First-principles data

Compound, Space group, System, Theory, Remark, Ionisation energy [eV], expt.
Mo3 Re1 S10 Ta1, Cm, "two-dimensional (2D) nanosheet, 2-layer", r2SCAN+rVV10, doubtful, 5.25, -
La2 Se3 (100), P2₁/m, film 8.2 angstroms in thickness, r2SCAN meta-GGA, -, 5.39, -
ordered Ba₀.₅Sr₀.₅Ge (010), Pmc2₁, film 6.3 angstroms in thickness, r2SCAN+D3(BJ)-ATM, -, 2.18, -
In2Ga2N3As, R3m, "(11-20) surface, 5.3 Å film", HSE06 hybrid DFT, doubtful: this k-mesh is coarse for a metal, 5.37, -
O1 Pb1, Pnma, "two-dimensional (2D) nanosheet, 2-layer", vdW-DF, -, 4.37, -
SrSeO3, P21/m, "(100) surface, 12.6 Å film", HSE12, -, 6.27, -
ordered Sc₀.₄In₀.₆N (112̄0), R3m, film 7.0 angstroms in thickness, optPBE-vdW, -, 4.72, -
ordered HfS₁.₅Se₀.₅, Pm, "two-dimensional (2D) nanosheet, number of layers: 1", GAM, doubtful, 5.97, -
Al1 Ga2 In1 O6 (001), C2/c, film 5.2 angstroms in thickness, GGA-PBEsol, -, 7.00, -
GaAlCl4, P21/c, "(001) surface, 4.7 Å film", HSE12, -, 7.75, -
Mg2 S1 Se2 Zn1 (100), Cmc2₁, film 18.5 angstroms in thickness, DFT-LDA, -, 6.18, -
Bi2 O7 Si2 (110), C2/m, film 16.7 angstroms in thickness, SG4, -, 6.08, -
Hf2 S3 Se3 Zr1, P31m, "two-dimensional (2D) nanosheet, number of layers: 1", r2SCAN+D3(BJ), doubtful, 6.19, -
GeSi5, P21/m, "(001) surface, 9.5 Å film, hydrogen-capped", BEEF-vdW, -, 5.12, -
Ge2 Se1 Sn1 Te2 (010), Cm, film 6.3 angstroms in thickness, HSE03, -, 4.72, -
Al2 O3 (001), P2₁/c, film 5.0 angstroms in thickness, HSE06 hybrid DFT, -, 8.07, -
Cl6 Po1 Rb2 (101), I4/m, film 11.9 angstroms in thickness, r2SCAN meta-GGA, -, 6.97, -
Br2 Ca1 Hg1 (112̄0), R3̄m, film 6.2 angstroms in thickness, DFT-LDA, -, 5.26, -
double perovskite MgNd₂TiO₆ (010), -, film 8.4 angstroms in thickness, GGA-PBEsol, -, 4.32, -
Cs3 O2 S2 V1 (100), Imm2, film 16.3 angstroms in thickness, HISS, -, 4.95, -
ordered PbS₀.₄Se₀.₆ (100), Immm, film 8.5 angstroms in thickness, HSE06 hybrid DFT, -, 5.04, -
F2 Hf1 O6 P2, P3̄m1, "two-dimensional (2D) nanosheet, number of layers: 1", r2SCAN+D3(BJ)-ATM, -, 8.30, -
Al1 Ba1 Ga1 (100), P4/nmm, film 4.4 angstroms in thickness, r2SCAN meta-GGA, -, 2.74, -
In6 S2 Se3 Te1, -, two-dimensional (2D) nanosheet, r2SCAN meta-GGA, doubtful, 6.05, -
Ge2 O3, -, "substitutional S impurity at the O site in a sheet, site fraction 1/18", r2SCAN meta-GGA, doubtful, 6.17, -
F3 Li2 Rb1 (100), Immm, film 9.6 angstroms in thickness, r2SCAN meta-GGA, -, 7.17, -
Cd1 Ge1 N2, -, "slab model of the (010) surface, roughly 14 angstroms thick, using the ordered phase's crystallographic axes, outermost cadmium atoms replaced by zinc", HISS, -, 7.31, -
ordered Hf₀.₅Zr₀.₅S₂, C2/c, "two-dimensional (2D) nanosheet, number of layers: 1", HISS+SOC, -, 7.41, -
SrHOI, Pnma, "(110) surface, 9.2 Å film", r2SCAN+rVV10, -, 6.07, -
In3 P2 Sb1 (110), Cmc2₁, film 8.4 angstroms in thickness, HSE06 hybrid DFT, -, 5.53, -
As1 Fr1 K2 (110), Fm3̄m, film 5.9 angstroms in thickness, GGA-PBEsol, -, 2.00, -
SnS2, R-3m, "sheet, 2 layers", HSE12s, -, 7.47, "SnS2 (P-3m1): ionisation energy 6.44 eV (single crystal, 300 K, slight surface contamination, possible band bending, XPS)"